DFT results

| Crystal | System | Functional | Remark | Result |
|---|---|---|---|---|
| pristine ZrN(100) | ordered monolayer of the phosphonic acid C8H19O3P (R-PO(OH)2 → RPO3H* + ½ H2, R = octyl), 3.18 molecules per nm², 1 per cell | optB88-vdW on rev-vdW-DF2 geometries | not checked against measurements; noisy by about 0.05 eV | substrate work function before coating 2.70 eV |
| non-crystalline In-Ga oxide of metal composition In:Ga = 1:5 | Ga atom (with a share of the trapped electrons; neighbours O at 1.89, 2.00 and 2.04 Å; nearest metal Ga at 2.83 Å; 1.51 Å from the defect) at an O vacancy (charge 0; the missing O was bonded to 4 Ga; nearest metals Ga at 1.5 Å, Ga at 2.0 Å, Ga at 2.3 Å, Ga at 2.4 Å and Ga at 3.3 Å) | LAK on r2SCAN geometries | such values missed their lab check; a learned potential made the glass | gallium-71 quadrupolar coupling C_Q 27.5 MHz; EFG asymmetry parameter η 0.79 |